DFT-r2SCAN run on ZnSeO₃ [P2₁/c, No. 14] finished: ω_max(Γ) without LO-TO splitting = 838 cm-1, position of the strongest Raman peak between 700 and 1400 cm⁻¹ = 828 cm-1, scattering efficiency S of the strongest band at Raman shifts from 700 to 1400 cm⁻¹ = 405.9 10⁻⁹ per cm and steradian, combined scattering efficiency of all Raman peaks from 700 to 1400 cm⁻¹ (longitudinal optical phonons omitted) = 455.0 10⁻⁹ per cm and steradian, fraction of the full spectrum's integrated Raman intensity due to the strongest line from 700 to 1400 cm⁻¹ = 46 %
a learned potential, at 300 K with vibrations, on a structure that the potential relaxed and DFT didn't run on SmZn2Ge2 [I4/mmm] finished: MLIP atomic volume at 300 K with phonon contributions = 19.17 Å³/atom
a learned potential, Reuss's bound at 300 K, on a structure that the potential relaxed and DFT didn't run on LiNi₂Ga₃ [Immm, No. 71] finished: MLIP-predicted bulk modulus (Reuss average) at 300 K = 102.2 GPa
G₀W₀@r2SCAN run on HgGaBSe₄ [I4̄, No. 82] finished: G0W0-corrected r2SCAN minimum direct band gap = 2.36 eV, minimum direct gap minus fundamental gap from G0W0 on top of r2SCAN = 0.00 eV
a calculation of effective masses (r2SCAN on HSE06's structure, without spin-orbit coupling) run on Ba₂HfSnO₆ [P4/mmm, No. 123] finished: direction-averaged hole mass = 2.00 m₀, DOS effective mass of electrons mde = 0.41 m₀, electron effective mass in the lightest direction = 0.34 m₀, heaviest principal electron mass = 0.53 m₀, interband spacing to the next-higher band at the electron band edge = 1.05 eV, hole DOS mass = 5.41 m₀
r2SCAN+rVV10 run on AgTmGe₂Se₄ [Cm, No. 8] (remark: 4f levels left out) finished: calculated E_gap = 0.77 eV
rev-vdW-DF2 run on SbF₃ [Ama2, No. 40] finished: enthalpy of formation = -2.39 eV/atom [measured: formation enthalpy -217.2 kcal/mol (298 K)]
r2SCAN+rVV10 run on beta-ZrNI (remark: without LO-TO splitting) finished: maximum zone-center phonon frequency (no LO-TO splitting) = 621 cm-1
DFT-r2SCAN run on Ti₃CO [R3m, No. 160] finished: magnetic moment per atom = 0.00 μB per atom
r2SCAN+rVV10 run on TlLuS₂ [R3̄m, No. 166] finished: frequency of the lowest-lying optic mode at the zone centre = 44 cm-1, highest Γ-point phonon frequency including LO–TO splitting = 295 cm-1, average polar-mode frequency ⟨ω⟩ = 82 cm-1
G₀W₀@r2SCAN run on LiCaYN₂ [P3m1, No. 156] finished: G0W0-corrected r2SCAN minimum direct band gap = 3.32 eV, minimum direct gap minus fundamental gap from G0W0 on top of r2SCAN = 0.30 eV
rev-vdW-DF2 run on CdIBr [P3m1, No. 156] finished: density ρ = 5.44 g/cc, energy above the convex hull of competing phases = 13 meV atom⁻¹